Simulation summary

NaNbO(SeO3)2 (Cmc2_1)
functional: r2SCAN+rVV10
per-atom electron population of the occupied Nb(4d) states: 2.6
normalized first moment of the occupied Nb 4d projected density of states about the VBM: -4.19 eV
per-atom electron population of the occupied Se(4p) states: 2.1
normalized first moment of the occupied Se 4p projected density of states about the VBM: -4.87 eV
per-atom electron population of the occupied O(2p) states: 4.9
normalized first moment of the occupied O 2p projected density of states about the VBM: -2.78 eV

La3ScAl8 (P3m1)
functional: r2SCAN
mean Bader basin volume V_Bader of La: 23.3 Å³
mean Bader basin volume V_Bader of Sc: 14.0 Å³
mean Bader basin volume V_Bader of Al: 21.7 Å³

UNTe (P4/nmm)
functional: r2SCAN
ρλ product along the least favorable axis: 110 ×10⁻¹⁶ Ω m²
degree of transport spin polarisation: 98 %

C22H38O6 (P1)
functional: r2SCAN+rVV10
avg. Bader charge (C): 0.23 e
avg. Bader charge (H): 0.05 e
avg. Bader charge (O): -1.14 e

La2Pd2SbP (P-6m2)
functional: r2SCAN
per-atom electron population of the occupied La(5d) states: 1.9
band center ε_5d − E_F of occupied La states: -3.15 eV
per-atom electron population of the occupied La(4f) states: 0.2
band center ε_4f − E_F of occupied La states: -2.30 eV
per-atom electron population of the occupied Pd(4d) states: 9.3
band center ε_4d − E_F of occupied Pd states: -3.65 eV

Hg2P3Cl (C2/c)
functional: r2SCAN
cell volume per atom: 22.3 Å3/atom

Pd6ZnIn (P4/mmm)
functional: r2SCAN
remark: metallic, and in good metals electrons carry most of the heat
bulk-to-shear modulus ratio: 5.82
longitudinal wave velocity: 4.28 km/s
v_t: 1.60 km/s
v_m: 1.81 km/s
Debye temperature θ_D: 218 K
κ_L,min: 0.68 W/(m K)

C38H8F20Mo2N2O8 (P-1)
functional: r2SCAN+rVV10
absolute value of the nuclear quadrupole coupling constant of molybdenum: 2.45 MHz
highest ν_NQR(Mo): 0.719 MHz

Cs8At3Br4 (C2/m)
functional: r2SCAN+rVV10
NN Cs–Br separation: 3.64 Å
NN Cs–At separation: 3.77 Å

BiInSe3 (Cmc2_1)
functional: r2SCAN+rVV10
mean Bader basin volume V_Bader of Bi: 23.5 Å³
mean Bader basin volume V_Bader of In: 18.2 Å³
mean Bader basin volume V_Bader of Se: 32.8 Å³

Ta5Al (Cmmm)
functional: r2SCAN
V_zz at the Al nucleus: 0.65 ×10²¹ V/m²
electric field gradient asymmetry η at the aluminum nucleus: 0.51
absolute value of the nuclear quadrupole coupling constant of aluminum: 2.30 MHz
highest ν_NQR(Al): 0.661 MHz

Zr6RuO (P-1)
functional: r2SCAN
elastic tensor component C24: 14.9 GPa
elastic tensor component C25: -8.4 GPa
elastic tensor component C26: 2.6 GPa
elastic tensor component C34: 0.3 GPa
elastic tensor component C35: -12.0 GPa
elastic tensor component C36: -1.1 GPa

TaMnNi4 (F-43m)
functional: r2SCAN
bulk modulus B: 217 GPa

Na2CaNiF6 (P2_1/c)
functional: HSE06
maximum absolute local magnetic moment on Ni (atomic-sphere integration): 1.76 Bohr magnetons

HfCr4Al (F-43m)
functional: r2SCAN
ΔE_f: 0.13 eV atom⁻¹

Ti2VSe4 (C2/m)
functional: r2SCAN shifted to the HSE06 gap
calculated offset of the absorption onset above the band gap: 0.22 eV
direct optical absorption onset E_onset at 10 μm⁻¹: 1.19 eV
direct contribution to the absorption coefficient at 589 nm: 44 per μm
maximum theoretical PV efficiency for a 0.5-micrometer-thick absorber (direct absorption only): 25.0 %